DFT results

[DFT (r2SCAN)] triclinic CuI3 [P-1, #2]: lattice constant a = 6.545 Å, lattice constant b = 7.054 Å, lattice constant c = 7.095 Å
[DFT (r2SCAN)] trigonal PbHgSSe [P3m1, #156], Ag_Pb, 1 out of 9: lattice constant a = 4.264 Å, lattice constant c = 7.163 Å, mean distance from the doped site to its 3 nearest neighbours = 2.473 Å, change in volume per atom = -1.397 %
[DFT (r2SCAN)] orthorhombic FeSi2, Br_Fe (site 1 of 2), 6.25% Br-doped: lattice constant a = 10.09 Å, lattice constant b = 7.754 Å, lattice constant c = 7.823 Å, mean distance from the doped site to its 8 nearest neighbours = 2.594 Å, change in volume per atom = 4.333 %
[DFT-PBEsol] Sr2CuGe2, (010) film, about 9 Å thick (on the ordered crystal's own axes): lattice constant a = 11.04 Å, lattice constant b = 11.40 Å, mean distance to the nearest neighbour = 2.672 Å, height between the outermost atoms = 6.950 Å
[DFT (r2SCAN)] monoclinic Hf2V2C3N [C2/m, #12]: lattice constant a = 5.442 Å, lattice constant b = 3.138 Å, lattice constant c = 10.03 Å, density = 10.04 g/cm³, mean distance to the nearest neighbour = 2.170 Å, mean distance from Hf to its 6 nearest neighbours = 2.244 Å
[DFT (r2SCAN)] monoclinic In3PAsSb [Pm, #6]: lattice constant a = 7.595 Å, lattice constant b = 4.371 Å, lattice constant c = 10.72 Å, β of the conventional cell = 90.06 °
[DFT (r2SCAN)] trigonal Y3Bi2S [P-3m1, #164], Fe_Bi, 1 out of 8: lattice constant a = 4.264 Å, lattice constant c = 10.46 Å, mean distance from the doped site to its 6 nearest neighbours = 2.750 Å, change in volume per atom = -1.468 %
[DFT (r2SCAN)] monoclinic Nb2B3 [C2/c, #15], Hf_Nb (12-fold site), 1 out of 20: lattice constant a = 3.317 Å, lattice constant b = 19.50 Å, lattice constant c = 3.130 Å, mean distance from the doped site to its 12 nearest neighbours = 2.468 Å, change in volume per atom = 0.381 %
[DFT-PBEsol] triclinic ordered ZnS0.625Te0.375 [P1, #1]: lattice constant a = 7.944 Å, lattice constant b = 7.945 Å, lattice constant c = 13.61 Å
[DFT (r2SCAN)] tetragonal Ba2FeTaO6 [P4/mmm, #123] (remark: not the ground state): lattice constant a = 4.029 Å, lattice constant c = 8.303 Å
[hybrid DFT (HSE06)] monoclinic NaH3N2C2O3 [P21/m, #11]: lattice constant a = 5.018 Å, lattice constant b = 6.566 Å, lattice constant c = 7.277 Å
[DFT (r2SCAN)] orthorhombic RuFeP2 [Pmc21, #26]: lattice constant a = 3.107 Å, lattice constant b = 5.949 Å, lattice constant c = 5.331 Å, density = 7.377 g/cm³, mean distance to the nearest neighbour = 2.237 Å, mean distance from Ru to its 6 nearest neighbours = 2.411 Å
[DFT (r2SCAN)] monoclinic La4RhIn [C2/c, #15]: lattice constant a = 9.019 Å, lattice constant b = 14.63 Å, lattice constant c = 6.256 Å, density = 6.871 g/cm³, mean distance to the nearest neighbour = 3.035 Å, β of the conventional cell = 115.1 °
[DFT (r2SCAN)] rhombohedral In2GaAl3N6 [R3, #146], P_N (site 2 of 4), 1 out of 24: lattice constant a = 5.691 Å, lattice constant c = 16.12 Å, mean distance from the doped site to its 4 nearest neighbours = 2.280 Å, change in volume per atom = 2.663 %
[DFT (r2SCAN)] rhombohedral Hf4Zr2C5 [R-3m, #166], Sc_Hf (site 1 of 2), 1 out of 12: lattice constant a = 3.605 Å, lattice constant c = 43.09 Å, mean distance from the doped site to its 4 nearest neighbours = 2.214 Å, change in volume per atom = 0.010 %
[DFT (r2SCAN)] SbFeO2F2 [C2/c], Hf substituting for Sb, 1 in 6: lattice constant a = 11.69 Å, lattice constant b = 5.027 Å, lattice constant c = 5.589 Å, mean distance from the doped site to its 4 nearest neighbours = 2.064 Å, change in volume per atom = 1.251 %